Simulation summary

Compound & Space group & System & Functional & Remark & Result \\
\hline
NiAg2Mn2O6 & R3 & - & PBEsol & doubtful & hole conductivity effective mass (directional harmonic mean) 3.831 m₀ \\
trigonal Cu$_{3}$W$_{2}$Ti$_{2}$ & P3m1 & - & r2SCAN & - & mass per unit volume 11.11 g/cm^3; mean NN distance 2.474 Å; cell parameter a 4.782 Å; lattice constant c 4.938 Å; average distance from the W site to its first coordination shell 2.844 Å \\
orthorhombic SnCu$_{2}$Cs$_{2}$Te$_{4}$ & C222 & - & HSE06 & - & calculated band gap 0.85 eV \\
rhombohedral CuAg$_{3}$Se$_{2}$ & R32 & -1.5% equibiaxial strain in (11-20) & r²SCAN+SOC & doubtful: the gap is so narrow that the bands may be crossed or inverted & calculated band gap 0.07 eV \\
rhombohedral InHfS$_{2}$ & R-3m & - & r2SCAN & - & DOS within ~0.2 eV of E$_{F}$ 0.389 states/eV per atom; mean Fermi velocity ⟨v$_{F}$⟩ 6.280 10⁵ m/s; modulus of rigidity (Hill average) 15.41 GPa; E$_{VRH}$ 40.80 GPa; C11 101.3 GPa; C12 33.17 GPa \\
monoclinic C$_{6}$Br$_{6}$ & P2$_{1}$/c & +1.5% equibiaxial strain in (100) & HSE06+D3 & - & maximum distance from C to its first-shell neighbors 1.397 Å; ε$_{zz}$ (z normal to the (100) plane) -1.832 % \\
orthorhombic Ta$_{2}$MgS$_{4}$ & Imm2 & P = 12 GPa & HSE06 & - & volume 16.4 Å³ per atom \\
CrB-type YGe & - & - & PET-MAD-S 1.6 (machine-learned potential) & - & volume 22.9 Å³ per atom \\
Cu2CdGeTe4 & I-42m & +2.4% biaxial strain in the (001) plane & r2SCAN & - & ε$_{zz}$ (z normal to the (001) plane) -2.950 % \\
cubic AuS & Fm-3m & - & r²SCAN+D3(BJ) & doubtful & ΔE relative to P21/c 214.7 meV atom⁻¹ \\
cubic PtCo$_{4}$Ti & F-43m & - & PBEsol & - & net magnetic moment μ 0.91 μ_B/atom \\
MgSnS3 & C2/c & - & r2SCAN & - & volume 22.9 Å³ per atom \\
tetragonal Ni$_{4}$Pt$_{4}$Fe$_{5}$ & I4/m & P = 2 GPa & BEEF-vdW & - & net magnetic moment μ 1.37 μ_B/atom \\
tetragonal AlAgMg$_{2}$S$_{4}$ & I-4 & - & PBEsol & - & energy difference ΔE with respect to the I-42m ordered configuration 10.53 meV atom⁻¹ \\
MgMnF6 & R-3 & at 10 GPa & r2SCAN & - & volume 9.8 Å³ per atom \\
rhombohedral BiInKCs & R3m & P = 1.5 GPa & HSE06 & - & cell parameter a 5.199 Å; lattice constant c 20.73 Å; mass per unit volume 5.089 g/cm^3; mean NN distance 3.351 Å; minimum first-shell coordination distance d$_{min}$ of Cs 3.579 Å; maximum distance from Cs to its first-shell neighbors 3.805 Å \\
triclinic C$_{4}$N$_{5}$S$_{3}$ & P-1 & -1% equibiaxial strain in (100) & r²SCAN+D3(BJ) & - & DOS within ~0.4 eV of E$_{F}$ 0.185 states/eV per atom; total energy per atom referenced to zero strain 0.273 meV atom⁻¹; mean in-plane normal stress in the tension-positive convention -0.265 GPa \\
HfSSe & P63mc & - & LDA & - & formation energy -1.51 eV atom⁻¹ \\
monoclinic NiCr$_{3}$P$_{4}$ & Cm & - & PBEsol & - & net magnetic moment μ 0.13 μ_B/atom \\
tetragonal ZnHg$_{2}$MgTe$_{4}$ & P-4m2 & [001] axis strained uniaxially by +1% & r²SCAN+rVV10+SOC & - & electron band mass 0.06 m₀ \\
triclinic C$_{11}$H$_{15}$CuCl$_{2}$N$_{2}$O$_{2}$ & P1 & P = 2 GPa & LDA & doubtful & electron band mass 3.73 m₀ \\
rhombohedral Pb$_{4}$SSe$_{2}$Te & R-3m & R3m configuration, 40% heteroatomic pairs & r2SCAN & - & volume 30.0 Å³ per atom \\
tetragonal Pb$_{4}$GeS$_{5}$ & I4 & -1.6% equibiaxial strain in (001) & r2SCAN & - & median energy of optical transitions 3.217 eV; total energy per atom referenced to zero strain 6.363 meV atom⁻¹; mean in-plane normal stress in the tension-positive convention -2.436 GPa \\
orthorhombic CdZnPd$_{8}$Mg$_{6}$ & Cmmm & - & optPBE-vdW & doubtful: it includes the strain energy of another functional's geometry & formation energy -0.68 eV atom⁻¹ \\